Calculated properties

formula & space group & case & experimental value & theory & remark & calculated band gap [eV] \\
\hline
HfIr & P4/mmm & - & - & HSE06 & - & 0.00 \\
rhodium silicide (RhSi₂) & Fm3̄m, No. 225 & - & - & HSE06 & - & 0.00 \\
TaRhPb & F-43m & on the lattice of TaRhSn & - & MS2 & - & 1.15 \\
platinum aluminum germanide (PtAlGe) & F4̄3m, No. 216 & - & - & r²SCAN+SOC & - & 0.00 \\
BaB₂SiSe₆ & P1, No. 1 & - & - & optB86b-vdW & - & 2.30 \\
Ta-Ni-In compound TaNi₆In & P6̄m2, No. 187 & - & - & r2SCAN & - & 0.00 \\
CdHg2ZnTe4 & Amm2 & - & - & HISS & - & 1.09 \\
gold iron iodide (AuFeI₄) & I4̄, No. 82 & - & - & AM05 & not the ground state & 0.00 \\
scandium indium yttrium nitride (Sc₂InYN₄) & C2/m, No. 12 & - & - & LDA & - & 0.83 \\
GeSi3 & Cmcm & - & - & HSE06 & - & 1.07 \\
calcium magnesium oxide (CaMg₇O₈) & P3m1, No. 156 & - & - & r2SCAN & - & 4.06 \\
RbBiCl₃F & Cm, No. 8 & - & - & SCAN0 & - & 5.30 \\
indium aluminum sulfide (InAlS₃) & R3m, No. 160 & +0.75% biaxial strain in the (0001) plane & - & M08-SO & - & 5.03 \\
strontium indium oxide (SrIn₂O₄) & P2₁, No. 4 & - & SrIn2O4 (tunnel structure, Pnma): band gap 3.6 eV & r2SCAN & - & 1.82 \\
lead indium oxide (Pb₂In₂O₅) & P4/mmm, No. 123 & on the lattice of Ba2In2O5 & - & LDA & - & 0.93 \\
BeZn3Te4 & P-4m2 & +2.4% biaxial strain in the (100) plane, other dimensions held & - & DD-RSH-CAM+SOC & - & 2.38 \\
Ta₂Nb₃CN₄ & P6̄m2, No. 187 & - & - & PBEsol & - & 0.00 \\
Zr-Au-In compound Zr₃Au₂In & P4/mmm, No. 123 & - & - & PBEsol & - & 0.00 \\
Ag₃SbTe₃ & R3c, No. 161 & - & - & HSE06 & - & 1.15 \\
cadmium manganese sulfide (Cd₂MnS₃) & P6₃mc, No. 186 & on the lattice of Cd2ZnS3 & - & SCAN+rVV10 & - & 1.00 \\
aluminum selenide (AlSe) & P6₃/mmc, No. 194 & - & - & HSE06+D3(BJ) & - & 0.00 \\
GeClBr & Pnma, No. 62 & on the lattice of GeClI & - & HSE06 & - & 3.45 \\
Mn-In compound MnIn & P6/mmm, No. 191 & - & - & optB86b-vdW & - & 0.00 \\
Nb2PtNi & Cmmm & - & - & HSE06 & - & 0.00 \\